Computed values

Formula, Symmetry, Functional, Remark, Alloy formation enthalpy from the Fm-3m parent compounds CoSi2 and CoSn2 [meV/atom]
cobalt tin silicide Co2Sn3Si, Pn-3m, DFT-r2SCAN, doubtful: the cell and its end members may not have kept one structure, 149.8